Simulation summary

According to r2SCAN+rVV10, a (100) slab of cubic TaIn3S4 (I-43m, No. 217) has an ionisation potential from a semi-local functional of 6.29 eV and a depth of the conduction band minimum below the vacuum level in semilocal DFT of 4.10 eV.
According to r2SCAN+rVV10, a (0001) slab of rhombohedral SnInF3 (R-3, No. 148) (against: CdTe) has an ionisation potential from a semi-local functional of 5.12 eV and a depth of the conduction band minimum below the vacuum level in semilocal DFT of 2.87 eV.
According to r2SCAN+rVV10, a (112) slab of tetragonal Cr2BiAgO8 (I-4, No. 82) has an ionisation potential from a semi-local functional of 7.19 eV and a depth of the conduction band minimum below the vacuum level in semilocal DFT of 5.66 eV.
According to r2SCAN+rVV10, the (0001) surface of AlGeSe (P-3m1) has an ionisation potential from a semi-local functional of 4.55 eV and a depth of the conduction band minimum below the vacuum level in semilocal DFT of 3.37 eV.
According to r2SCAN+rVV10, the (100) surface of Pb4Sc16O19F18 (C2) has an ionisation potential from a semi-local functional of 4.87 eV and a depth of the conduction band minimum below the vacuum level in semilocal DFT of 1.58 eV.
At the r2SCAN+rVV10 level, the (210) surface of LiTl2CoCl6 (Fm-3m) shows an ionisation potential from a semi-local functional of 6.85 eV and a depth of the conduction band minimum below the vacuum level in semilocal DFT of 5.52 eV.
According to r2SCAN+rVV10, a (110) slab of tetragonal AlTl2Se2Br (I-4m2, No. 119) has an ionisation potential from a semi-local functional of 5.32 eV and a depth of the conduction band minimum below the vacuum level in semilocal DFT of 3.93 eV.
At the r2SCAN+rVV10 level, a (11-20) slab of trigonal ZrZn2ON2 (P3m1, No. 156) shows an ionisation potential from a semi-local functional of 3.89 eV and a depth of the conduction band minimum below the vacuum level in semilocal DFT of 2.64 eV.
According to r2SCAN, a (0001) slab of trigonal Al10Ho3RbC10 (P-3m1, No. 164) (remark: 4f levels left out) has an ionisation potential from a semi-local functional of 2.03 eV and a depth of the conduction band minimum below the vacuum level in semilocal DFT of 1.67 eV.
According to r2SCAN+rVV10, a (100) slab of orthorhombic Zn3SbI3 (Amm2, No. 38) has an ionisation potential from a semi-local functional of 5.08 eV and a depth of the conduction band minimum below the vacuum level in semilocal DFT of 3.67 eV.
According to r2SCAN+rVV10, a (010) slab of orthorhombic BiCl3 (Cmcm, No. 63) (against: GaAs) has an ionisation potential from a semi-local functional of 8.08 eV and a depth of the conduction band minimum below the vacuum level in semilocal DFT of 4.93 eV.
According to r2SCAN+rVV10, a (001) slab of tetragonal TaAg2NaSe4 (I-42m, No. 121) has an ionisation potential from a semi-local functional of 5.91 eV and a depth of the conduction band minimum below the vacuum level in semilocal DFT of 4.09 eV.
At the r2SCAN+rVV10 level, the (100) surface of Tl2Cu2GeS4 (Ccce) shows an ionisation potential from a semi-local functional of 3.85 eV and a depth of the conduction band minimum below the vacuum level in semilocal DFT of 2.95 eV.